Calculated properties

DFT (r2SCAN) gives La2Pd6Zn (No. 164) a modulus of elasticity in shear of 33.5 GPa, a Young's modulus E of 91.5 GPa, a Poisson ratio of 0.37, a density of 9.57 g/cm³, a bulk modulus of 114 GPa and a universal elastic anisotropy index of 1.0.
DFT (r2SCAN) predicts that CaZrGeO5 (P-1) has a modulus of elasticity in shear of 58.8 GPa, a Young's modulus E of 150 GPa, a Poisson ratio of 0.27, a density of 4.43 g/cm³, a bulk modulus of 104 GPa and a universal elastic anisotropy index of 0.92.
DFT (r2SCAN) gives delta′-LiAl3 (No. 221) a modulus of elasticity in shear of 50.1 GPa, a Young's modulus E of 121 GPa, a Poisson ratio of 0.21, a density of 2.28 g/cm³, a bulk modulus of 69.9 GPa and a universal elastic anisotropy index of 0.06.
r²SCAN+U gives Ti3V2O9 (C2/c) a modulus of elasticity in shear of 99.9 GPa, a Young's modulus E of 260 GPa, a Poisson ratio of 0.30, a density of 4.45 g/cm³, a bulk modulus of 218 GPa and a universal elastic anisotropy index of 0.25. Experiment gives Ti3V2O9 (C2/c) a density of 4.48 g/cm³ (schreyerite, calculated from X-ray cell).
DFT (r2SCAN) gives NiMnTe (F-43m) a modulus of elasticity in shear of 49.0 GPa, a Young's modulus E of 127 GPa, a Poisson ratio of 0.30, a density of 7.45 g/cm³, a bulk modulus of 104 GPa and a universal elastic anisotropy index of 0.04.
DFT (r2SCAN) predicts that Sc2FeRu5B2 (No. 127) has a modulus of elasticity in shear of 106 GPa, a Young's modulus E of 276 GPa, a Poisson ratio of 0.30, a density of 8.66 g/cm³, a bulk modulus of 226 GPa and a universal elastic anisotropy index of 0.11.
r²SCAN+rVV10 gives C8H8N6NiS2 (No. 14) a modulus of elasticity in shear of 8.6 GPa, a Young's modulus E of 21.9 GPa, a Poisson ratio of 0.27, a density of 1.89 g/cm³, a bulk modulus of 15.4 GPa and a universal elastic anisotropy index of 1.4.
DFT (r2SCAN) gives V6W5Mo (Immm) a modulus of elasticity in shear of 61.7 GPa, a Young's modulus E of 171 GPa, a Poisson ratio of 0.39, a density of 12.7 g/cm³, a bulk modulus of 254 GPa and a universal elastic anisotropy index of 0.90.
r²SCAN+U gives Sr2La2CuMnO8 (No. 12) a modulus of elasticity in shear of 77.0 GPa, a Young's modulus E of 196 GPa, a Poisson ratio of 0.27, a density of 6.26 g/cm³, a bulk modulus of 143 GPa and a universal elastic anisotropy index of 0.08.
DFT (r2SCAN) gives Am2O2Br (No. 12) a modulus of elasticity in shear of 22.1 GPa, a Young's modulus E of 58.7 GPa, a Poisson ratio of 0.33, a density of 9.46 g/cm³, a bulk modulus of 56.3 GPa and a universal elastic anisotropy index of 0.65.
DFT (r2SCAN) predicts that SrCuIrO6 (C2) has a modulus of elasticity in shear of 33.6 GPa, a Young's modulus E of 89.3 GPa, a Poisson ratio of 0.33, a density of 5.99 g/cm³, a bulk modulus of 83.1 GPa and a universal elastic anisotropy index of 1.0.
DFT (r2SCAN) gives LaAgZn2Al (No. 44) a modulus of elasticity in shear of 30.7 GPa, a Young's modulus E of 81.3 GPa, a Poisson ratio of 0.32, a density of 6.55 g/cm³, a bulk modulus of 76.9 GPa and a universal elastic anisotropy index of 0.73.
DFT (r2SCAN) gives MnRu4Al3 (P4/mmm) a modulus of elasticity in shear of 130 GPa, a Young's modulus E of 325 GPa, a Poisson ratio of 0.26, a density of 8.50 g/cm³, a bulk modulus of 221 GPa and a universal elastic anisotropy index of 0.16.
r²SCAN+rVV10 gives SrNi (No. 194) a modulus of elasticity in shear of 12.3 GPa, a Young's modulus E of 32.4 GPa, a Poisson ratio of 0.32, a density of 4.32 g/cm³, a bulk modulus of 27.8 GPa and a universal elastic anisotropy index of 5.9.
DFT (r2SCAN) gives Zr3RuO (No. 63) a modulus of elasticity in shear of 73.9 GPa, a Young's modulus E of 193 GPa, a Poisson ratio of 0.31, a density of 7.73 g/cm³, a bulk modulus of 167 GPa and a universal elastic anisotropy index of 0.66.
DFT (r2SCAN) gives Ag3Ga4 (P-1) a modulus of elasticity in shear of 21.3 GPa, a Young's modulus E of 58.2 GPa, a Poisson ratio of 0.37, a density of 8.17 g/cm³, a bulk modulus of 68.3 GPa and a universal elastic anisotropy index of 2.1.
r²SCAN+rVV10 gives C10H8CuN2O6PV (P-1) a modulus of elasticity in shear of 9.2 GPa, a Young's modulus E of 24.3 GPa, a Poisson ratio of 0.32, a density of 2.18 g/cm³, a bulk modulus of 20.0 GPa and a universal elastic anisotropy index of 3.2.
DFT (r2SCAN) predicts that MoRh4Ir (No. 65) has a modulus of elasticity in shear of 168 GPa, a Young's modulus E of 424 GPa, a Poisson ratio of 0.26, a density of 13.8 g/cm³, a bulk modulus of 293 GPa and a universal elastic anisotropy index of 0.28.
DFT (r2SCAN) predicts that CaPtAl2Si (No. 107) has a modulus of elasticity in shear of 54.4 GPa, a Young's modulus E of 138 GPa, a Poisson ratio of 0.27, a density of 5.70 g/cm³, a bulk modulus of 99.2 GPa and a universal elastic anisotropy index of 0.09.
DFT (r2SCAN) predicts that CsSbO(OH)4 (No. 2) has a modulus of elasticity in shear of 10.2 GPa, a Young's modulus E of 27.2 GPa, a Poisson ratio of 0.33, a density of 4.08 g/cm³, a bulk modulus of 25.1 GPa and a universal elastic anisotropy index of 1.3.
DFT (r2SCAN) gives Na2CS3 (No. 15) a modulus of elasticity in shear of 6.7 GPa, a Young's modulus E of 17.8 GPa, a Poisson ratio of 0.33, a density of 1.99 g/cm³, a bulk modulus of 17.5 GPa and a universal elastic anisotropy index of 2.7.
DFT (r2SCAN) predicts that HfMnAu4 (No. 123) has a modulus of elasticity in shear of 44.8 GPa, a Young's modulus E of 122 GPa, a Poisson ratio of 0.36, a density of 16 g/cm³, a bulk modulus of 148 GPa and a universal elastic anisotropy index of 2.8.
r²SCAN+U predicts that CaYCr2O8 (F222) has a modulus of elasticity in shear of 42.0 GPa, a Young's modulus E of 112 GPa, a Poisson ratio of 0.33, a density of 3.76 g/cm³, a bulk modulus of 110 GPa and a universal elastic anisotropy index of 2.7.
DFT (r2SCAN) gives Li2PtIn (No. 216) a modulus of elasticity in shear of 24.2 GPa, a Young's modulus E of 66.0 GPa, a Poisson ratio of 0.36, a density of 8.49 g/cm³, a bulk modulus of 80.7 GPa and a universal elastic anisotropy index of 4.4.